Computed values

amorphous Ga-Zn oxide (Ga:Zn = 1:5), Zn atom (bonded to 4 O; 3.74 Å from the defect) at an O vacancy (charge +2; the missing O was bonded to 2 Ga and 1 Zn; nearest metals Zn at 2.3 Å, Ga at 2.9 Å, Ga at 2.9 Å, Zn at 3.0 Å and Zn at 3.2 Å) by LAK on r2SCAN geometries (remark: such values missed their lab check; a learned potential made the glass; includes a lasting rearrangement of the glass) => ⁶⁷Zn NMR quadrupolar coupling parameter C_Q 30.7 MHz
non-crystalline Ga-Zn oxide of metal composition Ga:Zn = 1:2, Zn atom (bonded to 4 O; 3.98 Å from the defect) at an O vacancy (charge +2; the missing O was bonded to 1 Ga and 2 Zn; nearest metals Zn at 1.8 Å, Ga at 1.9 Å, Zn at 2.2 Å, Ga at 3.1 Å and Zn at 3.4 Å) by HSE06 on r2SCAN geometries (remark: such values missed their lab check; a learned potential made the glass; includes a lasting rearrangement of the glass) => ⁶⁷Zn NMR quadrupolar coupling parameter C_Q -14.0 MHz
non-crystalline In-Zn oxide of metal composition In:Zn = 1:3, Zn atom (bonded to 4 O; 3.96 Å from the defect) at an O vacancy (charge 0; the missing O was bonded to 3 In and 1 Zn; nearest metals In at 1.8 Å, In at 2.0 Å, Zn at 2.5 Å, In at 2.7 Å and In at 3.5 Å) by HSE06 on r2SCAN geometries (remark: such values missed their lab check; a learned potential made the glass; it may ionize in a larger cell; the sign means little, as η is near 1) => ⁶⁷Zn NMR quadrupolar coupling parameter C_Q 23.4 MHz
amorphous multicomponent oxide with In, Ga and Zn cations in a mole ratio of 1:1:4, Zn atom (bonded to 5 O; 3.92 Å from the defect) at an O vacancy holding one H (charge +1; as H on metal; the missing O was bonded to 1 Ga and 2 Zn; nearest metals Ga at 1.8 Å, Zn at 2.1 Å, Zn at 2.8 Å, Zn at 3.2 Å and Zn at 3.3 Å) by HSE06 on r2SCAN geometries (remark: such values missed their lab check; a learned potential made the glass) => ⁶⁷Zn NMR quadrupolar coupling parameter C_Q -29.3 MHz
non-crystalline Ga-Zn oxide of metal composition Ga:Zn = 2:1, Zn atom (bonded to 3 O at 1.85 to 1.93 Å), defect-free quenched configuration #8 by DFT-r2SCAN (remark: such values missed their lab check; a learned potential made the glass) => ⁶⁷Zn NMR quadrupolar coupling parameter C_Q 47.4 MHz, asymmetry parameter of the nuclear quadrupole interaction 0.65
amorphous multicomponent oxide with In, Ga and Zn cations in a mole ratio of 2:1:3, Zn atom (bonded to 4 O; 3.16 Å from the defect) at an O vacancy with one H 2.2 Å away (charge -1; as H on metal; the missing O was bonded to 1 Ga and 2 Zn; the metals nearest to the vacant site are In at 1.6 Å, In at 1.8 Å, Ga at 2.5 Å, Zn at 2.6 Å and Zn at 3.2 Å) by HSE06 on r2SCAN geometries (remark: such values missed their lab check; a learned potential made the glass; the structure isn't a minimum in HSE06; metals trap two of the electrons, and in HSE06 such forms are almost never as stable as charge +1; includes a lasting rearrangement of the glass) => ⁶⁷Zn NMR quadrupolar coupling parameter C_Q 20.9 MHz
non-crystalline In-Zn oxide of metal composition In:Zn = 1:2, Zn atom (bonded to 4 O; 2.54 Å from the defect) at interstitial H (charge -1; as a hydroxyl; nearest metals Zn at 2.5 Å, Zn at 2.7 Å, In at 2.8 Å, Zn at 2.8 Å and In at 3.1 Å) by DFT-r2SCAN (remark: such values missed their lab check; a learned potential made the glass; it may ionize in a larger cell; metals trap two of the electrons, and in HSE06 such forms are almost never as stable as charge +1; includes a lasting rearrangement of the glass) => ⁶⁷Zn NMR quadrupolar coupling parameter C_Q 13.6 MHz, asymmetry parameter of the nuclear quadrupole interaction 0.27
non-crystalline Ga-Zn oxide of metal composition Ga:Zn = 1:1, Zn atom (bonded to 4 O; 3.96 Å from the defect) at interstitial H (charge -1; as H on metal; nearest metals Ga at 1.6 Å, Zn at 2.2 Å, Ga at 2.5 Å, Zn at 2.9 Å and Zn at 3.0 Å) by LAK on r2SCAN geometries (remark: such values missed their lab check; a learned potential made the glass; usually not the lowest form at this charge) => ⁶⁷Zn NMR quadrupolar coupling parameter C_Q -14.1 MHz
amorphous In-Ga-Zn oxide (In:Ga:Zn = 1:3:6), Zn atom (bonded to 5 O; 2.69 Å from the defect) at an O vacancy holding two H (charge +2; as one H on metal and a hydroxyl; the missing O was bonded to 3 In and 1 Zn; nearest metals In at 2.2 Å, In at 2.4 Å, Zn at 2.5 Å, In at 3.1 Å and In at 3.2 Å) by LAK on r2SCAN geometries (remark: such values missed their lab check; a learned potential made the glass) => ⁶⁷Zn NMR quadrupolar coupling parameter C_Q 17.7 MHz
non-crystalline In-Zn oxide of metal composition In:Zn = 1:5, Zn atom (bonded to 4 O; to 5 O without the defect; 2.29 Å from the defect) at interstitial H (charge -1; as a hydroxyl; nearest metals Zn at 2.3 Å, Zn at 2.3 Å, Zn at 2.5 Å, Zn at 2.5 Å and In at 2.6 Å) by HSE06 on r2SCAN geometries (remark: such values missed their lab check; a learned potential made the glass; it may ionize in a larger cell; metals trap two of the electrons, and in HSE06 such forms are almost never as stable as charge +1; the sign means little, as η is near 1) => ⁶⁷Zn NMR quadrupolar coupling parameter C_Q -22.1 MHz
amorphous In-Zn oxide (In:Zn = 2:1), Zn atom (bonded to 4 O at 1.97 to 2.01 Å), defect-free, quenched sample 6 by HSE06 on r2SCAN geometries (remark: such values missed their lab check; a learned potential made the glass) => ⁶⁷Zn NMR quadrupolar coupling parameter C_Q -16.5 MHz
amorphous multicomponent oxide with In, Ga and Zn cations in a mole ratio of 5:1:6, Zn atom (bonded to 4 O at 1.97 to 2.02 Å), defect-free quenched configuration #6 by HSE06 on r2SCAN geometries (remark: such values missed their lab check; a learned potential made the glass) => ⁶⁷Zn NMR quadrupolar coupling parameter C_Q 29.5 MHz
amorphous In-Ga-Zn oxide (In:Ga:Zn = 2:1:2), Zn atom (bonded to 5 O; 3.01 Å from the defect) at an O vacancy with one H 2.9 Å away (charge -1; as H on metal; the missing O was bonded to 2 Ga and 1 Zn; the metals nearest to the vacant site are In at 2.1 Å, In at 2.1 Å, Zn at 2.2 Å, Zn at 3.3 Å and Ga at 3.4 Å) by DFT-r2SCAN (remark: such values missed their lab check; a learned potential made the glass; it may ionize in a larger cell; metals trap two of the electrons, and in HSE06 such forms are almost never as stable as charge +1; includes a lasting rearrangement of the glass) => ⁶⁷Zn NMR quadrupolar coupling parameter C_Q -24.6 MHz, asymmetry parameter of the nuclear quadrupole interaction 0.37
amorphous-phase InGaZnO₄, Zn atom (bonded to 5 O; to 4 O without the defect; 3.25 Å from the defect) at an O vacancy with one H 2.3 Å away (charge -1; as H on metal; the missing O was bonded to 1 In and 2 Ga; the metals nearest to the vacant site are Ga at 1.5 Å, Zn at 1.6 Å, Zn at 2.3 Å, Ga at 2.5 Å and Ga at 3.0 Å) by DFT-r2SCAN (remark: such values missed their lab check; a learned potential made the glass; metals trap two of the electrons, and in HSE06 such forms are almost never as stable as charge +1) => ⁶⁷Zn NMR quadrupolar coupling parameter C_Q 15.6 MHz, asymmetry parameter of the nuclear quadrupole interaction 0.84
amorphous multicomponent oxide with In, Ga and Zn cations in a mole ratio of 5:1:3, Zn atom (bonded to 4 O at 1.95 to 2.10 Å), defect-free quenched configuration #6 by DFT-r2SCAN (remark: such values missed their lab check; a learned potential made the glass) => ⁶⁷Zn NMR quadrupolar coupling parameter C_Q 18.3 MHz, asymmetry parameter of the nuclear quadrupole interaction 0.38